OsAgO4 (I-4)
functional: HSE06 hybrid DFT
remark: doubtful
calculated energy band gap: 0.3 eV

CdHg2In3Sb3Se3 (Cm), on the lattice of CdHg2In3Sb3S3
functional: DFT-LDA
calculated energy band gap: 0.0 eV

Ta5Rh (P4/mmm)
functional: HSE06 hybrid DFT
calculated energy band gap: 0.0 eV

Zr3CN2 (Cm), in the Nb3CN2 lattice
functional: HSE06 hybrid DFT
calculated energy band gap: 0.0 eV

Ba3HgN2O (P4/mmm)
functional: DFT-LDA
calculated energy band gap: 0.2 eV

VS2 (P63/mmc), on the lattice of NbS2
functional: HSE06+D3(BJ)
calculated energy band gap: 0.0 eV

NaCaHgSb (F-43m)
functional: HSEsol
calculated energy band gap: 0.6 eV

Y2RhSi (Amm2)
functional: DFT-LDA
calculated energy band gap: 0.0 eV

B7N6As (R3m)
functional: HSE06 hybrid DFT
calculated energy band gap: 0.0 eV

Sr2CdSb2 (Cmc21), +1% axial strain in the [001] direction
functional: HSE06 hybrid DFT
calculated energy band gap: 1.3 eV

Sc2Ru3Sn (C2/m)
functional: HSE06 hybrid DFT
calculated energy band gap: 0.0 eV

Ta4GaGe (I422)
functional: HSE06 hybrid DFT
calculated energy band gap: 0.0 eV

ZrTa5 (Cmmm)
functional: GGA-PBEsol
calculated energy band gap: 0.0 eV

Ta2NbGa2 (P4/mbm)
functional: HSE06 hybrid DFT
calculated energy band gap: 0.0 eV

stranskiite (CuZn2As2O8)
functional: PBEsol+SOC
calculated energy band gap: 0.6 eV

CoNi3Si8 (Pm-3m), -2.25% axial strain in the [110] direction
functional: BEEF-vdW
calculated energy band gap: 0.0 eV